Computed values

Zr₄AuC₂As in P6̄m2 by r2SCAN+SOC => density of states N(E) averaged over approximately E_F ± 0.4 eV 0.467 states/eV per atom
Mg₃ScZn₈ in P3m1, neutral antisite Sc on the Zn sublattice (Sc(Zn)) (site 4 of 4), 36-site supercell by HSE06 => density of states N(E) averaged over approximately E_F ± 0.4 eV 0.305 states/eV per atom
La₂Sc₂BiSb in I4mm by HSE06 (remark: doubtful: it includes the strain energy of another functional's geometry) => E_form -0.94 eV per atom
K2PbSnAs2 in P3m1, (11-20) surface, 4.2 Å film by PBEsol => VBM depth below vacuum 3.49 eV
BaCrS₂(100) surface in P4/nmm, slab thickness = 9.1 Å by HSE06 (remark: doubtful) => electron affinity 2.78 eV
Ti2Sn in P63/mmc, Y substituting for Sn, 1 in 12 by optB86b-vdW (remark: doubtful: the average over energy may be far from the value at the Fermi level itself, and can even change the other way) => density of states N(E) averaged over approximately E_F ± 0.4 eV 1.039 states/eV per atom
Rh₅PtAl₆ in Cmmm, neutral Al vacancy defect (Vac(Al)) (next to 6 Al, 2 Pt and 6 Rh), 36-site supercell by SG4 => density of states N(E) averaged over approximately E_F ± 0.4 eV 0.287 states/eV per atom
TiGeO₄ in Pmmm, Cl on the O site (Cl(O)) (next to 1 Ge and 2 Ti), 1 out of 24 by r2SCAN+rVV10 => M_tot per cell 1 μ_B, largest local spin magnetic moment μ_spin 0.395 μ_B
SnSi₂Ge₃(010) surface in Cmc2₁, 10.5 Å thick hydrogen-passivated film by r²SCAN => E_surf with the bulk solid and H₂ molecules as reference states 0.194 J/m^2
Hf₂V₃Fe in R3̄m, neutral antisite Hf on the Fe sublattice (Hf(Fe)), 24-atom cell, chemical potentials of the pure elements by SCAN (remark: doubtful: it includes the strain energy of another functional's geometry) => defect formation enthalpy ΔH_f 1.66 eV
orthorhombic CaVO3 in Pnma, Cl substituting for O (5-fold site), 4.17% Cl by r²SCAN => density of states N(E) averaged over approximately E_F ± 0.4 eV 0.214 states/eV per atom, spin polarization near the Fermi level 97.10 %, M_tot per cell 9 μ_B, largest local spin magnetic moment μ_spin 1.020 μ_B
Y2Nb2C3 in P-1, neutral Y-on-Nb antisite, 35-atom cell by r2SCAN+D3(BJ)-ATM => density of states N(E) averaged over approximately E_F ± 0.4 eV 0.410 states/eV per atom